compound & method & remark & result \\
\hline
the reaction H2* + Cl* → HCl* + H* on Al-terminated γ-TiAl(110) & harmonic transition-state theory on optB88-vdW//rev-vdW-DF2 & the same calculation in rev-vdW-DF2 missed its lab check on barriers; a lower path, on which other bonds change too, may exist & log10(k$_{f}$/s⁻¹) at 200 °C, per site at unit coverages -5.1; log10(k$_{f}$/s⁻¹) at 300 °C, per site at unit coverages -2.4; log10(k$_{f}$/s⁻¹) at 400 °C, per site at unit coverages -0.5; log10 of the reverse rate constant in s⁻¹ at 300 °C, per site at unit coverages 5.3 \\
CCHC(ads) → CHC(ads) + C(ads) on Rh(211) & harmonic transition-state theory on r2SCAN+rVV10//rev-vdW-DF2 & the same calculation in rev-vdW-DF2 missed its lab check on barriers; the slab's lower magnetic state isn't used & log10(k$_{f}$/s⁻¹) at 200 °C 3.0; log10(k$_{f}$/s⁻¹) at 300 °C 4.8; log10(k$_{f}$/s⁻¹) at 400 °C 6.0; log10 of the reverse rate constant in s⁻¹ at 300 °C, per site at unit coverages -5.0 \\